First-principles data

formula	space group	functional	remark	magnetic moment [μ_B/atom]
Li<sub>2</sub>Ni<sub>3</sub>Cu<sub>3</sub> intermetallic	No. 155	r2SCAN	-	0.0
KLuTi2O6	R3	r²SCAN+U	-	0.0
Cs2CaSbI	P4/nmm	optB86b-vdW	-	0.0
KCrZr<sub>2</sub>O<sub>6</sub> (potassium chromium zirconium oxide)	No. 10	r²SCAN+U	the magnetic order is undecided	0.3
MnIBr	No. 156	r²SCAN+rVV10	-	0.0
LiCuCr2O4	P-3m1	r²SCAN+U	-	0.0
BaAg2Ge2	I4/mmm	r2SCAN	-	0.0
MgFe4Ge2	P42/mnm	PBE	-	0.0
CoSc<sub>7</sub>I<sub>12</sub> (cobalt scandium iodide)	No. 148	r²SCAN+U+rVV10	-	0.0
OsO<sub>2</sub>F	No. 74	r2SCAN	-	0.0
NaSn<sub>2</sub>P<sub>2</sub> (sodium tin phosphide)	No. 166	rev-vdW-DF2	-	0.0
Ti2CoAs2	Pn-3m	PBE	-	0.0